First-principles data

We ran r²SCAN+rVV10 on a single Mo adatom on one-layer MoS$_2$ (remark: functionals disagree on its spin) and found that its shortest distance to an S atom at the transition state of the lowest-barrier hop is 2.58 Å, its perpendicular height at the transition state for the most favourable hop, referenced to the clean surface's highest atom is 2.04 Å, its Bader charge at the saddle point of the lowest-barrier hop is 0.53 e and its magnitude of the Hirshfeld atomic spin population N↑ − N↓ of the adatom at the easiest hop's saddle point is 4.84 Bohr magnetons.